First-principles data

an O vacancy with added 2 H near the interface of orthorhombic Hf0.5Zr0.5O2(100) on amorphous SiO2, 5.9 Å into the orthorhombic Hf0.5Zr0.5O2 from interface 1; HSE06 (remark: one site in one model; this method missed its lab check); isotropic Zr-91 hyperfine coupling of the atom with the most spin (charge state -1): 25.1 MHz
V_O–2H complex near the interface of a-ZrO2 on a-SiO2, 1.2 Å into the a-ZrO2 from interface 1; HSE06 (remark: one site in one model; the passivant doesn't stay bonded at the defect; this method missed its lab check); isotropic Zr-91 hyperfine coupling of the atom with the most spin (charge state +3): -157.9 MHz